Calculated properties

Ba2NI in R-3m, no. 166 was studied in HSE06@PBE, where its calculated bandgap energy equals 2.02 eV.

Within HSE06@PBE, InAlO3 in R32 (+1% biaxial strain in the (0001) plane) is found to have a calculated bandgap energy of 4.02 eV.

barium stannate (BaSnO3) in Pm-3m, no. 221 (on the lattice of SrSnO3) was studied in GW (G₀W₀@PBEsol), where its calculated bandgap energy equals 2.99 eV. Experimentally, unstrained BaSnO3 (cubic perovskite, Pm-3m) has a band gap of 3.0 eV (indirect, approximate).

K2PtCl6-type rubidium hexachlorotitanate was studied in DFT-LDA, where its calculated bandgap energy equals 1.97 eV.